* aqueous-phase [NiF(H2O)5]2+, octahedrally coordinated, doublet spin state: B3LYP-D4/C-PCM with 12 explicit outer waters (remark: a species may have a lower form) mean bond length from Ni to F 1.851 Å, mean bond length from Ni to water 1.982 Å, number of hydrogen bonds donated to the outer waters 10, number of hydrogen bonds accepted from the outer waters 4